Calculations on the reaction CNH2* → CNH* + H* on Mo/Si-terminated tetragonal MoSi2(110) with harmonic transition-state theory on optB88-vdW//rev-vdW-DF2 (remark: the same calculation in rev-vdW-DF2 missed its lab check on barriers) yield a log10 kf(200 °C) in s⁻¹ of 1.1, a log10 kf(300 °C) in s⁻¹ of 3.3, a log10 kf(400 °C) in s⁻¹ of 4.8 and a log10 of the reverse rate coefficient in s⁻¹ per surface site at 300 °C, for unit coverages of the reacting species of 5.7.
With harmonic transition-state theory on rev-vdW-DF2, we obtain for the cyclo[CCHCHCHCH](a) → CHCHCHCCH(a) step on a CoSi₂(110) slab with mixed Co–Si termination (remark: this method missed its lab check on barriers; the saddle is mainly another motion than the bond's breaking) a log10 kf(200 °C) in s⁻¹ of 1.6, a log10 kf(300 °C) in s⁻¹ of 3.6, a log10 kf(400 °C) in s⁻¹ of 5.0 and a log10 of the reverse rate constant in s⁻¹ at 300 °C of -0.1.
With HSE06 on r2SCAN geometries, we obtain for BAs:C (F-43m, [C] = 1.1×10²¹ cm⁻³, 3.12% of the B sublattice) (neutral dopants in a periodic supercell, undoped r2SCAN lattice parameters, without SOC) (remark: not checked against measurements) a calculated band gap Eg of the undoped host of 1.825 eV.
Calculations on a Zn atom (bonded to 5 O; to 6 O without the defect; 2.97 Å from the defect) at an O vacancy with one H 2.5 Å away (charge -1; as H on metal; the missing O was bonded to 2 Ga and 2 Zn; the metals nearest to the vacant site are Zn at 1.6 Å, Ga at 2.1 Å, Ga at 2.2 Å, Zn at 2.4 Å and Ga at 3.6 Å) in amorphous Ga-Zn oxide (Ga:Zn = 2:1) with r2SCAN (remark: not checked against measurements; a learned potential made the glass; metals trap two of the electrons; without the cell's charged background, about 0.2 eV higher per unit of positive charge; with the core hole its sign may differ) yield a ΔEB(Zn 1s, initial state) with respect to the pristine-film Zn average of 0.15 eV and a ΔEB(Zn 1s, initial state) with respect to the same site in the defect-free cell of 0.12 eV.
Calculations on RuCp2 adsorbed on Si(111), with one F on each top Si atom (molecular adsorbate, areal density 0.87 nm⁻²) with r2SCAN+rVV10 (remark: the gap nearly closes, so it's sensitive to the cell and method; an idealized termination) yield a surface distortion energy of 0.00 eV, an adsorbate strain energy (distortion/interaction analysis) of 0.00 eV, a ΔE_int of the deformed adsorbate and slab of -0.38 eV and a non-local van der Waals contribution to the adsorption energy of -0.30 eV.
With HSE06 on r2SCAN+rVV10 geometries, we obtain for bilayer GaS (parallel, AbbA BccB stacking) (at 1 GPa vertical pressure, sites listed from the bottom up, capitals for anions) (remark: not checked against measurements) a ΔV (electrostatic potential averaged over atomic sites, top layer − bottom layer) of -11.2 mV.
With rev-vdW-DF2, we obtain for the decomposition of adsorbed SiClF₂ to adsorbed SiF₂ and adsorbed Cl on silicon-terminated HfSi(210) (indexed with b < c < a) (remark: not checked against measurements) a ΔrE for separately adsorbed species of -0.05 eV.
Calculations on the gas-phase reaction Ga(NH₂)F₂ + NH₃ → Ga(NH₂)₂F + HF with ωB97X-D3(BJ) yield an entropy of reaction at 298 K and 1 bar of 8.0 J/(mol K) and a change in zero-point energy on reaction of -5.8 kJ/mol.
With r2SCAN+rVV10//rev-vdW-DF2, we obtain for H₂O* → OH* + H* on Mo(321) precovered with 10.8 F/nm² (in-plane cell area 1.11 nm²) (remark: the same calculation in rev-vdW-DF2 missed its lab check on clean surfaces' barriers; the barrier may be too high, as the path starts above the reactants' lowest state; the layer rearranges into a higher form than its reference, and a lower one may exist) a forward activation barrier from the adsorbed reactant of 0.84 eV, a reverse Ea relative to isolated adsorbed products of 1.75 eV and a transition-state energy relative to the gas-phase reactant of 0.24 eV.
With transition-state theory with Eckart tunneling on CCSD(T)//ωB97X-D3(BJ), we obtain for the gas-phase reaction Nb(NH₂)F₄ + NH₃ → Nb(NH₂)₂F₃ + HF (remark: the same calculation in ωB97M-V missed its lab check on rates; its basis overbinds saddles with such heavy atoms, so the barrier is probably too low) a log10(k∞/cm³ molecule⁻¹ s⁻¹) at 100 °C of -21.0, a log10(k∞/cm³ molecule⁻¹ s⁻¹) at 200 °C of -19.3, a log10(k∞/cm³ molecule⁻¹ s⁻¹) at 300 °C of -18.2 and a log10(k∞/cm³ molecule⁻¹ s⁻¹) at 400 °C of -17.4.
With r2SCAN on HSE06 geometries, we obtain for a Mg atom occupying a Si lattice site (Mg(Si)) in 3C-SiC (F4̄3m, No. 216) (3C polytype, charge +1, spin 3/2, about Td symmetry, nucleus: C with 3 Si at 1.86 Å and 1 Mg at 2.13 Å, with the most spin, mean of 4 alike) a N↑ − N↓ in the atom's Voronoi cell of 0.440 electrons.
Calculations on a Nb atom occupying a Ti lattice site (Nb(Ti)) in TiAl₃ (I4/mmm, No. 139) with optB86b-vdW on r2SCAN geometries (remark: not checked against measurements) yield a heat of solution of niobium (references: bulk Nb and bulk Ti) of -0.08 eV.
With HSE06 + a hydrogenic model with r2SCAN's band mass, we obtain for Se on N's site in InAl7N8 (Cm) (an ordered alloy, on the 2a site with 4 Al neighbours at a mean 1.94 Å) (remark: the host's gap may be too narrow; this method missed its lab check) a (+1/0) defect level above the top of the valence band of 4.49 eV and a (+1/0) defect level below the bottom of the conduction band of 0.05 eV.
With DD-PBE0 on HSE06 geometries, we obtain for the Ca–F complex (Ca(Ga)–F(O)) in monoclinic Ga₂O₃ (charge +1, spin 1/2, on the O site with 3 Ga at a mean 1.91 Å and the Ga site with 6 O at a mean 2.00 Å, about C1 symmetry, nucleus: O with 3 Ga at 1.84 to 1.97 Å, 2.79 Å from the atom with the most spin) a ¹⁷O A_iso of -13.6 MHz, an electron–nuclear dipolar coupling constant T for ¹⁷O (A∥ = A_iso + 2T) of -10.6 MHz, an e²qQ/h for ¹⁷O of 4.24 MHz and a N↑ − N↓ in the atom's Voronoi cell of 0.058 electrons.
With r2SCAN+rVV10, we obtain for the reaction TiCl4 → TiCl3* + Cl* (dissociative adsorption) on bare AlN(10-10) (0.93 nm² cell) (remark: other bonds change too; that state lies past the path's highest saddle) a zero-point correction to E_ads before reaction of 0.01 eV.
With rev-vdW-DF2//r2SCAN+rVV10, we obtain for SiMe3Cl adsorbed on fluorinated wurtzite ZnO(0001), with 5.6 bridging F per nm² (coverage 0.92 per nm², reacted: split into SiC3H9F (with F from the surface, unbound) and Cl (on Zn), 1 Si-Cl bond opened) (remark: not checked against measurements; the slab has an unscreened polarization field; other products may be lower) a reactive adsorption energy from the gas (negative if exothermic) of -1.74 eV.